Formula	Method	Remark	Result
amorphous Si66Y34 oxynitride with 39% N	HSE06	a learned potential made the glass	calculated energy gap including band tails 4.44 eV
amorphous In45Zn32Ge23 oxide	r2SCAN with HSE06's shift	a learned potential made the glass	refractive index at 633 nm 2.001
a-Hf0.32La0.3Zr0.28Nb0.1O1.9	r2SCAN+rVV10	a learned potential made the glass	ρ 6.851 g/cm3; Young's modulus 109 GPa; mean cationic coordination number ⟨CN⟩ 6.58; bond length (mean) 2.239 angstrom; ΔE_form -3.64 eV per atom
amorphous Si74Sr26 oxynitride with 73% N	r2SCAN+rVV10	a learned potential made the glass	ρ 3.444 g/cm3; Young's modulus 133 GPa; mean cationic coordination number ⟨CN⟩ 4.69; bond length (mean) 2.075 angstrom; ΔE_form -1.70 eV per atom
a-Ta0.59Al0.18Zr0.18Si0.05O2.205	r2SCAN+rVV10	a learned potential made the glass	ρ 6.450 g/cm3; Young's modulus 95.5 GPa; mean cationic coordination number ⟨CN⟩ 5.49; bond length (mean) 1.960 angstrom; ΔE_form -3.15 eV per atom
a-Al0.86Hf0.14O1.57	r2SCAN	a learned potential made the glass	static relative permittivity εr 9.92
a-Si0.92B0.08OxNy (N/(N+O) = 0.55)	r2SCAN with HSE06's shift	a learned potential made the glass	calculated E_Tauc 4.64 eV; refractive index at 633 nm 1.761
a-Al0.67La0.33OxNy (N/(N+O) = 0.38)	r2SCAN	a learned potential made the glass	static relative permittivity εr 16.7
a-Ta0.91Hf0.09O2.455	r2SCAN+rVV10	a learned potential made the glass	ρ 7.700 g/cm3; Young's modulus 101 GPa; mean cationic coordination number ⟨CN⟩ 5.70; bond length (mean) 1.975 angstrom; ΔE_form -3.08 eV per atom
amorphous Si93Zn7 oxide	r2SCAN+rVV10	a learned potential made the glass	ρ 2.329 g/cm3; Young's modulus 62.4 GPa; mean cationic coordination number ⟨CN⟩ 3.93; bond length (mean) 1.630 angstrom; ΔE_form -2.90 eV per atom
amorphous Al52P27Si21 oxide	r2SCAN	a learned potential made the glass	static relative permittivity εr 5.21
amorphous Zr63Hf25Lu12 oxynitride with 15% N	r2SCAN+rVV10	a learned potential made the glass	ρ 7.016 g/cm3; Young's modulus 144 GPa; mean cationic coordination number ⟨CN⟩ 6.32; bond length (mean) 2.151 angstrom; ΔE_form -3.37 eV per atom